Simulation summary

Crystal	Space group	Theory	Result
tetragonal SrIn2Bi	P4/mmm	r2SCAN+rVV10	R(450 nm) 67 %; R(550 nm) 69 %; R(633 nm) 73 %; R(650 nm) 74 %
trigonal NbW2	P-3m1	r2SCAN meta-GGA	abs. cross section per particle volume (small sphere in water, 400–700 nm) 12 μm²/μm³; abs. cross section per particle volume (small sphere in water, 700–1350 nm) 4.2 μm²/μm³
C13H19NO3	P-1	r2SCAN+rVV10 shifted to the HSE06 gap	index of refraction at 589 nm for light polarized 16° from the c-axis 1.56; n(589 nm) at 28° from the a axis 1.83; refractive index at 589 nm nearly normal to the ac plane 1.93
RbCuPa2S5	I4/mcm	r2SCAN meta-GGA	volume per atom 22.3 Å3/atom
orthorhombic InSn2Te3	Immm	r2SCAN+rVV10	Vzz(In) -0.72 ×10²¹ V/m²; EFG asymmetry parameter η at the In site 0.22; modulus of the indium nuclear quadrupole coupling e²Qq/h 13.3 MHz; highest NQR transition frequency for In 2.22 MHz; Vzz(Sn) 0.49 ×10²¹ V/m²; EFG asymmetry parameter η at the Sn site 0.12
orthorhombic SrNbO3	Imma	r2SCAN meta-GGA	ε1 at 633 nm -1.4; imaginary part of the relative permittivity at 633 nm 0.43
orthorhombic LaHf4N6	Cmcm	r2SCAN meta-GGA	bare intraband plasma frequency ħω_p 2.96 eV; lowest bare plasma energy over all polarisations 1.49 eV; lowest volume plasmon energy Ep 1.53 eV; interband absorption onset energy 0.65 eV; transparency window width above the plasmon energy 0.13 eV; solar-weighted absorptance of an optically thick sample 66 %
triclinic C16H12N2NiO8S4	P-1	r2SCAN+rVV10	nearest-neighbour H–O distance 1.01 Å; nearest-neighbour N–H distance 1.03 Å; nearest-neighbour H–C distance 1.08 Å; nearest-neighbour C–O distance 1.21 Å; shortest C–C bond length 1.38 Å; nearest-neighbour C–S distance 1.70 Å